Computed values

reaction of H3O⁺(aq) with the ZrO2 model cluster ZrF3-OZr(OH)3 that hydrolyzes the Zr–O bond, 3 more waters included explicitly, 1 mol dm⁻³ etchant, proceeds by hydrolysis by LC-ωPBE-D3(BJ)/SMD//B3LYP-D4 (remark: this method missed its lab check; includes the metal's uptake of water; the metal may hold too few waters; forms with a further bridge, which can be much lower, were left out) => reactant-complex free energy at 25 °C, referenced to the free reactants -114.3 kJ mol⁻¹
O-site Cl dopant in low-density a-InGaZnO4 (4.75 g/cc), O site originally coordinated by Ga (1.83 Å), Zn (2.00 Å) and In (2.06 Å) by HSE06 (relaxed in HSE06) (remark: a learned potential made the glass; not checked against measurements; one site in one model) => Fermi level, counted upwards from the conduction band minimum, at which the ion takes two electrons and parts into a neutral O vacancy and a distant ion (charge +1) -0.02 eV
In-Ga-Zn oxide (amorphous, 1:3:6 metal atomic ratio), O atom (bonded to 1 In, 1 Ga and 1 Zn at 1.83 to 2.06 Å), melt-quench model no. 8, without defects by r2SCAN with semicore states (remark: such values missed their lab check; a learned potential made the glass) => ¹⁷O quadrupole coupling constant (C_Q) 4.36 MHz
amorphous In-Ga oxide (In:Ga = 1:5), O atom (bonded to 1 In and 2 Ga; 3.38 Å from the defect) at an O vacancy holding two H (charge +2; as one H on metal and a hydroxyl; the missing O was bonded to 1 In and 2 Ga; nearest metals Ga at 1.8 Å, Ga at 1.9 Å, In at 2.3 Å, Ga at 3.1 Å and Ga at 3.3 Å) by r²SCAN (remark: such values missed their lab check; a learned potential made the glass) => ¹⁷O quadrupole coupling constant (C_Q) 5.86 MHz, electric field gradient asymmetry parameter 0.39